DFT results

r2SCAN+rVV10 gives the Ni_n cluster (n = 4) adsorbed on a 1T-phase PtSe2 monolayer (most stable isomer lying flat on the surface) a shortest Ni-Ni distance in the cluster of 2.46 Å, a shortest interatomic distance to Se in the surface of 2.20 Å, a net atomic charge summed over the cluster, Bader method of 0.94 e, a total Hirshfeld spin moment of the cluster of 0.0 μB and an adhesion energy relative to the free cluster frozen in its supported geometry (positive = bound) of 6.30 eV.
HSE06+D3(BJ) gives a V_S–F pair near the amorphous SiO2/1L MoS2 heterointerface (1.5 Å inside the MoS2 monolayer, measured from interface 1) (remark: one site in one model) a net magnetic moment (spin only) in charge state 0 of 1 μB, a d_min of the F atom (bond to Mo, q = 0) of 2.131 Å, an atomic charge of F in the intrinsic atomic orbital basis, charge state 0 of -0.52 e and a Hirshfeld spin population of the most spin-polarized atom, Mo, charge state 0 of 0.80 μB.
DFT (r2SCAN) predicts that tetragonal silica (space group P41212, #92) (α-cristobalite type, uniaxial-stress tension in the [001] direction, remaining stresses relaxed) (remark: past the peak, where the crystal may have given way; past the first instability in r2SCAN) has an interatomic distance of the most elongated Si-O neighbor pair at 52.5% strain in tension of 1.841 Å.
DFT (r2SCAN) predicts that Fe incorporated on the Ti sublattice (Fe(Ti)) in anatase titanium dioxide (space group I41/amd, #141) (total magnetization (μB): 5 for q = -1, 4 for q = -2) (remark: one charge would lose its carrier to a band; depends on the cell's size; such barriers missed their lab check, and real ones can be far lower) has a classical electron trapping barrier from configuration-coordinate potential energy curves, defect charge -1 before capture of 0.20 eV and a Marcus-theory energy barrier to electron capture, initial charge -1 of 0.20 eV.
r2SCAN+rVV10//rev-vdW-DF2 gives Si3H8* → SiH3SiHSiH3* + H* on Si-terminated C54-TiSi2(111) with preadsorbed CH3CH(CH3)O at 4.4 nm⁻² (supercell area of 1.36 nm²) (remark: the same calculation in rev-vdW-DF2 missed its lab check on clean surfaces' barriers; the layer has a lower arrangement that the search missed; the surface itself rearranges; counts from the reactant's rearranged layer; the top may be too high, as its layer is in a higher form than the reactant's; the search may have missed a lower arrangement of the layer; it binds differently on the clean surface; the clean surface's value is doubtful) a change in apparent activation energy relative to the clean surface, both measured from the gas phase of 2.26 eV.
LAK on r2SCAN geometries gives a Ga atom (bonded to 4 O; 3.29 Å from the defect) at interstitial H (charge -1; as a hydroxyl; nearest metals Ga at 2.5 Å, Zn at 2.6 Å, Ga at 2.7 Å, Zn at 2.8 Å and Ga at 3.0 Å) in a-GaZnO (Ga:Zn = 5:1) (remark: such values missed their lab check; a learned potential made the glass; metals trap two of the electrons) a ⁷¹Ga quadrupole coupling constant (C_Q) of 16.3 MHz.
DFT (r2SCAN) predicts that an In atom (bonded to 5 O; 3.43 Å from the defect) at an O vacancy with one H 2.3 Å away (charge -1; as H on metal; the missing O was bonded to 1 In and 3 Zn; the metals nearest to the vacant site are In at 1.5 Å, Zn at 1.7 Å, Zn at 1.9 Å, Zn at 2.4 Å and Zn at 3.4 Å) in a-InZnO (In:Zn = 1:1) (remark: not checked against measurements; a learned potential made the glass; it may ionize in a larger cell; metals trap two of the electrons, and in HSE06 such forms are almost never as stable as charge +1; without the cell's charged background, about 0.2 eV higher per unit of positive charge; with the core hole its sign may differ) has an In 1s binding energy shift without final-state effects, relative to the In average in the defect-free film of 0.18 eV and an initial-state chemical shift of the In 1s XPS binding energy from the same atom's defect-free value of -0.13 eV.
ωB97M-V//ωB97X-D3(BJ) predicts that gaseous Co(acac)(CO)⁺ (cation of: (acetylacetonato)(carbonyl)cobalt) has a spin multiplicity of the lowest electronic state of 4.
DD-PBE0 gives hydrogen interstitial (H_i) in amorphous In-Y oxide with In:Y = 5:1 (average over sites) (remark: a learned potential made the glass; not checked against measurements; leaves out levels buried in the valence band, so may be too shallow; some of its traps are shallow in r2SCAN, and may ionise in a larger cell) an EKS − E_CBM of the filled defect level, charge -1, hydroxyl plus two trapped electrons of -1.37 eV.
r2SCAN-D4//ωB97X-D3(BJ) predicts that the gas-phase abstraction Rh(EtCp)(chd) + OH → Rh(cyclo[C(CH2CH2)CHCHCHCH])(chd) + H2O (chd: 1,3-cyclohexadiene) (remark: the same calculation in ωB97M-V missed its lab check on activation energies) has a ΔH‡(298 K) relative to separated reactants on the doublet surface of -37.0 kJ/mol.
r2SCAN on r2SCAN+rVV10 geometries predicts that a surface Ge atom (bonded to H, Si and Ge, and to Mo of the adsorbate; 1.4 Å below the adsorbate-free surface's top heavy atom) beside reacted MoF6 (split into F5Mo (on Ge) and F (on Si)) on Si0.5Ge0.5(100) with every Si–Ge dimer saturated by OH (on Si) and H (on Ge), adjacent dimers in a row oppositely oriented (adsorbate coverage of 0.82 per nm²) (remark: one random arrangement of the alloy; other products may be lower) has a Bader charge on Ge in the ground state of 0.29 e.
r2SCAN on HSE06 geometries gives Ca incorporated on the Al sublattice complexed with Hf incorporated on the Al sublattice (Ca(Al)–Hf(Al)) in wurtzite aluminum nitride (charge -1, spin 1/2, about C1 symmetry, nucleus: Al with 4 N at 1.87 to 1.90 Å, 5.33 Å from the atom with the most spin) (remark: the isotropic part lacks core polarization) a ²⁷Al Fermi contact coupling A_iso of 32.4 MHz and a b(²⁷Al) = (A∥ − A_iso)/2 of 1.28 MHz.
DFT (r2SCAN) predicts that an O atom (bonded to 2 In and 1 Ga; 1.74 Å from the defect) at interstitial H (charge +1; as a hydroxyl; nearest metals Zn at 2.4 Å, Ga at 2.5 Å, Zn at 2.5 Å, In at 2.9 Å and In at 3.1 Å) in non-crystalline In–Ga–Zn oxide with [In]:[Ga]:[Zn] = 3:2:1 (remark: not checked against measurements; a learned potential made the glass; without the cell's charged background, about 0.2 eV higher per unit of positive charge; with the core hole its sign may differ) has an O 1s binding energy shift without final-state effects, relative to the O average in the defect-free film of -0.33 eV and an initial-state chemical shift of the O 1s XPS binding energy from the same atom's defect-free value of 0.30 eV.
HSE06 on r2SCAN geometries gives an In atom (bonded to 7 O; 3.36 Å from the defect) at an O vacancy holding two H (charge +2; as one H on metal and a hydroxyl; the missing O was bonded to 1 In and 2 Ga; nearest metals Ga at 1.9 Å, In at 2.2 Å, Ga at 2.5 Å, Ga at 2.8 Å and Ga at 3.6 Å) in a-InGaO (In:Ga = 1:2) (remark: such values missed their lab check, which had only other elements; a learned potential made the glass) a ¹¹⁵In nuclear quadrupole coupling constant (C_Q) of 286 MHz.
DFT (r2SCAN) gives H_i at the 30° Shockley partial in cubic carbon (space group Fd-3m, #227) (Burgers vector 1/6⟨112⟩, line along ⟨110⟩, glide plane (111), core structure: glide set, with its core atoms paired along the line, one defect per 10.1 Å of line) a nearest-neighbor distance of H at the dislocation core, charge state 0 of 1.05 Å, a q_Löwdin(H) at the dislocation core, defect charge q = 0 of 0.19 e, a distance from the dislocation core center to the most stable site, q = 0 of 0.9 Å and an excess Voronoi cell volume in the defect-free core at its preferred segregation site (charge state 0) of 5.3 %.
ωB97M-V//ωB97X-D3(BJ) gives the gas-phase dissociation ScEt2(NH2)⁺ → ScEt2⁺ (rearranged) + NH2 (remark: not checked against measurements) a dissociation energy at 0 K of 2.44 eV.